{"formula": "ScAlSe2O6F2", "sg": "Pm", "xc": "r2SCAN", "⟨dNN⟩ (Al site, 7-fold coordination) [Å]": 2.048}